r2SCAN+rVV10 predicts that a neutral Sn atom on Si's site in Si(001)-(2×1):Br (2.36 nm² supercell) has an average Sn-host bond distance d_avg (surface atomic layer) of 2.59 Å, an average bond distance ⟨r⟩ to the surrounding host atoms for Sn in the second atomic plane of 2.55 Å, a mean Sn–host bond length in the third atomic layer (between the dimer rows) of 2.54 Å, a mean Sn–host bond distance at a third-layer site beneath a dimer row of 2.54 Å, an average length of the Sn–host bonds in the fourth atomic layer, in the trough between dimer rows of 2.55 Å and a mean Sn–host bond distance at a fourth-layer site beneath a dimer row of 2.51 Å.